DFT results

Zr₂Si₂Te₄Se₃ (P1̄) by r2SCAN+rVV10 → formation energy -0.79 eV/atom
CsRb₂SeF (Pna2₁) by r²SCAN → formation energy -1.91 eV/atom
TlBi7In3IrTa4O28 (P1) by HSE06 → formation energy -1.75 eV/atom
IrSn₂ (Im3̄m) by r²SCAN → formation energy -0.10 eV/atom
Ga(NH₃)(NH₂)F₂ (Pc) by r2SCAN+rVV10 → formation energy -1.14 eV/atom
Li₃Mg₂TaO₆ (C2/m) by r²SCAN → formation energy -2.78 eV/atom
Ga₂Sb₄O₉ (P2₁) by r2SCAN+rVV10 → formation energy -1.63 eV/atom
ordered Mg₂.₅Zn₀.₅NiSbTe₂ (R3m) by r2SCAN+rVV10 → formation energy -0.69 eV/atom
BeSnP₂ (I4̄2d) by r²SCAN → formation energy -0.29 eV/atom
YScAl (I4/mmm) by r²SCAN → formation energy -0.32 eV/atom
Pt₂Cu₃Sn₄Sb₂ (P3̄m1) by r²SCAN → formation energy -0.20 eV/atom
Sc₂ON (P4/mmm) by r²SCAN → formation energy -2.74 eV/atom
Zn₄Se₃F₂ (I4₁/amd) by r2SCAN+rVV10 → formation energy -1.39 eV/atom
W₂₄N₄₇F (C2) by r2SCANh → formation energy -0.27 eV/atom
Ca5Mg4Si4 (I4/m) by r²SCAN → formation energy -0.42 eV/atom
IrCuGa2 (Cmme) by r²SCAN → formation energy -0.36 eV/atom